Computed values

r2SCAN predicts that a neutral Ga vacancy in GaAl5N6 in Amm2 (48-atom cell) has a mean outward shift of the defect site's first shell of neighbours of 0.060 Å and a largest shift of a host atom of 0.338 Å.